Calculated properties

Formula & Space group & measured & Method & Remark & E$_{form}$ [eV per atom] \\
\hline
SiGe5 & P21 & - & DFT (LDA) & - & 0.1 \\
SiC (silicon carbide) & P6$_3$/mmc & SiC (phase not stated): formation enthalpy -65.3 kJ/mol (298 K) & DFT (r2SCAN) & doubtful: it includes the strain energy of another functional's geometry & 0.5 \\